Calculated properties

Task: estimate the PBEsol result for Ta2CoP in Amm2.
Answer: Hill-averaged Poisson ratio 0.346, longitudinal acoustic velocity (polycrystalline average) 5.241 km/s, polycrystalline transverse sound velocity 2.542 km/s and elastic-constant Debye temperature T<sub>D</sub> 352.8 K

Task: estimate the LDA result for Cs<sub>2</sub>SrRuO<sub>6</sub> in Fm-3m.
Answer: Hill-averaged Poisson ratio 0.288, longitudinal acoustic velocity (polycrystalline average) 5.051 km/s, polycrystalline transverse sound velocity 2.756 km/s and elastic-constant Debye temperature T<sub>D</sub> 365.1 K

Task: estimate the PBEsol result for Ba<sub>2</sub>GaNbO<sub>6</sub> in Fm-3m.
Answer: Hill-averaged Poisson ratio 0.272, longitudinal acoustic velocity (polycrystalline average) 6.467 km/s, polycrystalline transverse sound velocity 3.622 km/s and elastic-constant Debye temperature T<sub>D</sub> 511.4 K

Q: What does PBEsol give for Sr<sub>2</sub>AuSi in Amm2?
A: The Hill-averaged Poisson ratio is 0.292, the longitudinal acoustic velocity (polycrystalline average) is 3.483 km/s, the polycrystalline transverse sound velocity is 1.887 km/s and the elastic-constant Debye temperature T<sub>D</sub> is 205.6 K.

Task: estimate the PBEsol result for Sc<sub>6</sub>Ga<sub>2</sub>O in Fm-3m.
Answer: Hill-averaged Poisson ratio 0.264, longitudinal acoustic velocity (polycrystalline average) 5.903 km/s, polycrystalline transverse sound velocity 3.341 km/s and elastic-constant Debye temperature T<sub>D</sub> 422.0 K

Q: What does PBEsol give for K<sub>2</sub>TiRuO<sub>6</sub> in Fm-3m?
A: The Hill-averaged Poisson ratio is 0.240, the longitudinal acoustic velocity (polycrystalline average) is 8.405 km/s, the polycrystalline transverse sound velocity is 4.915 km/s and the elastic-constant Debye temperature T<sub>D</sub> is 718.1 K.

Q: What does BEEF-vdW give for MnFeCoSi in F-43m?
A: The Hill-averaged Poisson ratio is 0.286, the longitudinal acoustic velocity (polycrystalline average) is 7.104 km/s, the polycrystalline transverse sound velocity is 3.892 km/s and the elastic-constant Debye temperature T<sub>D</sub> is 580.6 K.

Task: estimate the PBEsol result for half-Heusler LiMgBi.
Answer: Hill-averaged Poisson ratio 0.227, longitudinal acoustic velocity (polycrystalline average) 3.521 km/s, polycrystalline transverse sound velocity 2.091 km/s and elastic-constant Debye temperature T<sub>D</sub> 234.0 K

Q: What does LDA give for MgHfF6 in Fm-3m?
A: The Hill-averaged Poisson ratio is 0.309, the longitudinal acoustic velocity (polycrystalline average) is 5.805 km/s, the polycrystalline transverse sound velocity is 3.050 km/s and the elastic-constant Debye temperature T<sub>D</sub> is 411.2 K.

Q: What does PBEsol give for TaNi in P2<sub>1</sub>/m?
A: The Hill-averaged Poisson ratio is 0.360, the longitudinal acoustic velocity (polycrystalline average) is 4.727 km/s, the polycrystalline transverse sound velocity is 2.208 km/s and the elastic-constant Debye temperature T<sub>D</sub> is 308.0 K.

Q: What does PBEsol give for La2YMg in Pmmm?
A: The Hill-averaged Poisson ratio is 0.270, the longitudinal acoustic velocity (polycrystalline average) is 3.321 km/s, the polycrystalline transverse sound velocity is 1.865 km/s and the elastic-constant Debye temperature T<sub>D</sub> is 196.2 K.

Task: estimate the PBEsol result for CsRbKSb in F-43m.
Answer: Hill-averaged Poisson ratio 0.247, longitudinal acoustic velocity (polycrystalline average) 2.530 km/s, polycrystalline transverse sound velocity 1.467 km/s and elastic-constant Debye temperature T<sub>D</sub> 141.2 K

Task: estimate the PBEsol result for Pt2CuGa in Cmmm.
Answer: Hill-averaged Poisson ratio 0.352, longitudinal acoustic velocity (polycrystalline average) 4.463 km/s, polycrystalline transverse sound velocity 2.133 km/s and elastic-constant Debye temperature T<sub>D</sub> 297.7 K

Task: estimate the HSE06 result for NaRa<sub>2</sub>O<sub>6</sub>I in Fm-3m.
Answer: Hill-averaged Poisson ratio 0.260, longitudinal acoustic velocity (polycrystalline average) 4.298 km/s, polycrystalline transverse sound velocity 2.446 km/s and elastic-constant Debye temperature T<sub>D</sub> 326.0 K

Task: estimate the r²SCAN result for half-Heusler MgPtSb.
Answer: Hill-averaged Poisson ratio 0.341, longitudinal acoustic velocity (polycrystalline average) 4.150 km/s, polycrystalline transverse sound velocity 2.039 km/s and elastic-constant Debye temperature T<sub>D</sub> 248.2 K

Task: estimate the LDA result for MgHe<sub>2</sub>TiF<sub>6</sub> in Fm-3m.
Answer: Hill-averaged Poisson ratio 0.285, longitudinal acoustic velocity (polycrystalline average) 7.301 km/s, polycrystalline transverse sound velocity 4.001 km/s and elastic-constant Debye temperature T<sub>D</sub> 597.6 K

Q: What does PBEsol give for TiMoRuPt in Pmmm?
A: The Hill-averaged Poisson ratio is 0.322, the longitudinal acoustic velocity (polycrystalline average) is 5.663 km/s, the polycrystalline transverse sound velocity is 2.904 km/s and the elastic-constant Debye temperature T<sub>D</sub> is 396.2 K.

Q: What does r²SCAN give for Ba<sub>2</sub>ZrTaO<sub>6</sub> in Fm-3m?
A: The Hill-averaged Poisson ratio is 0.275, the longitudinal acoustic velocity (polycrystalline average) is 6.376 km/s, the polycrystalline transverse sound velocity is 3.552 km/s and the elastic-constant Debye temperature T<sub>D</sub> is 485.1 K.

Q: What does PBEsol give for NbRuIrCo in Pmmm?
A: The Hill-averaged Poisson ratio is 0.271, the longitudinal acoustic velocity (polycrystalline average) is 6.150 km/s, the polycrystalline transverse sound velocity is 3.448 km/s and the elastic-constant Debye temperature T<sub>D</sub> is 479.2 K.

Task: estimate the SG4 result for NbRu2 in Fd-3m.
Answer: Hill-averaged Poisson ratio 0.324, longitudinal acoustic velocity (polycrystalline average) 6.345 km/s, polycrystalline transverse sound velocity 3.238 km/s and elastic-constant Debye temperature T<sub>D</sub> 436.6 K

Q: What does PBEsol give for AlLaSn in P4/nmm?
A: The Hill-averaged Poisson ratio is 0.360, the longitudinal acoustic velocity (polycrystalline average) is 3.757 km/s, the polycrystalline transverse sound velocity is 1.759 km/s and the elastic-constant Debye temperature T<sub>D</sub> is 199.1 K.

Q: What does PBEsol give for In<sub>2</sub>MnMgF<sub>6</sub> in Fm-3m?
A: The Hill-averaged Poisson ratio is 0.347, the longitudinal acoustic velocity (polycrystalline average) is 4.688 km/s, the polycrystalline transverse sound velocity is 2.269 km/s and the elastic-constant Debye temperature T<sub>D</sub> is 313.9 K.

Task: estimate the PBEsol result for TiRu2 in Fd-3m.
Answer: Hill-averaged Poisson ratio 0.366, longitudinal acoustic velocity (polycrystalline average) 6.089 km/s, polycrystalline transverse sound velocity 2.801 km/s and elastic-constant Debye temperature T<sub>D</sub> 382.1 K

Q: What does PBEsol give for NaSrIrH<sub>6</sub> in F-43m?
A: The Hill-averaged Poisson ratio is 0.248, the longitudinal acoustic velocity (polycrystalline average) is 3.838 km/s, the polycrystalline transverse sound velocity is 2.222 km/s and the elastic-constant Debye temperature T<sub>D</sub> is 327.9 K.

Task: estimate the r²SCAN result for Ba<sub>2</sub>HfPdO<sub>6</sub> in Fm-3m.
Answer: Hill-averaged Poisson ratio 0.246, longitudinal acoustic velocity (polycrystalline average) 6.200 km/s, polycrystalline transverse sound velocity 3.600 km/s and elastic-constant Debye temperature T<sub>D</sub> 498.5 K

Task: estimate the PBEsol result for ordered Mg<sub>0.5</sub>Zn<sub>0.5</sub>Cu in Fm-3m (at the lattice parameters of MgAg<sub>2</sub>Zn) (remark: doubtful).
Answer: Hill-averaged Poisson ratio 0.382, polycrystalline transverse sound velocity 1.308 km/s and elastic-constant Debye temperature T<sub>D</sub> 173.7 K

Q: What does PBEsol give for NaAgS in F-43m?
A: The Hill-averaged Poisson ratio is 0.321, the longitudinal acoustic velocity (polycrystalline average) is 4.144 km/s, the polycrystalline transverse sound velocity is 2.129 km/s and the elastic-constant Debye temperature T<sub>D</sub> is 261.8 K.

Task: estimate the HSE06 result for V<sub>2</sub>MoFe in Fm-3m.
Answer: Hill-averaged Poisson ratio 0.274, longitudinal acoustic velocity (polycrystalline average) 7.171 km/s, polycrystalline transverse sound velocity 4.004 km/s and elastic-constant Debye temperature T<sub>D</sub> 568.5 K

Task: estimate the PBEsol result for A15 V<sub>3</sub>Pd.
Answer: Hill-averaged Poisson ratio 0.327, longitudinal acoustic velocity (polycrystalline average) 6.405 km/s, polycrystalline transverse sound velocity 3.250 km/s and elastic-constant Debye temperature T<sub>D</sub> 456.7 K

Task: estimate the PBEsol result for Cu3Au-type Pd<sub>3</sub>Sn.
Answer: Hill-averaged Poisson ratio 0.334, longitudinal acoustic velocity (polycrystalline average) 4.815 km/s, polycrystalline transverse sound velocity 2.405 km/s and elastic-constant Debye temperature T<sub>D</sub> 320.8 K

Task: estimate the PBEsol result for Mo in Im-3m.
Answer: Hill-averaged Poisson ratio 0.304, longitudinal acoustic velocity (polycrystalline average) 6.579 km/s, polycrystalline transverse sound velocity 3.490 km/s and elastic-constant Debye temperature T<sub>D</sub> 467.1 K
As measured, it has a Poisson's ratio of 0.31 (bcc, 298 K), a longitudinal speed of sound of 6250 m/s (bcc), a transverse speed of sound of 3505 m/s, or 3.505 km/s (293 K) and a Debye temperature of 377 K (b.c.c., 298 K).

Q: What does HSE06 give for BaFe<sub>2</sub>SbAs in I4mm?
A: The Hill-averaged Poisson ratio is 0.251, the longitudinal acoustic velocity (polycrystalline average) is 4.171 km/s, the polycrystalline transverse sound velocity is 2.406 km/s and the elastic-constant Debye temperature T<sub>D</sub> is 288.8 K.